First-principles data

Calculations on Cl on O's site next to interstitial F in monoclinic ZrO2 (P21/c) (charge -1, spin 1/2, on the O site with 3 Zr at a mean 2.09 Å, about C1 symmetry, nucleus: Zr with 7 O at 2.06 to 2.28 Å, 3.16 Å from the atom with the most spin) with DD-PBE0 on HSE06 geometries (remark: hardly checked against measurements for such a metal; much of the isotropic part may be the PAW potential's error; the isotropic part is numerically unsure by about 3 MHz; the orbital term is left out, and may be large; the isotropic part lacks core polarization) yield a ⁹¹Zr isotropic hyperfine coupling constant of 28.5 MHz.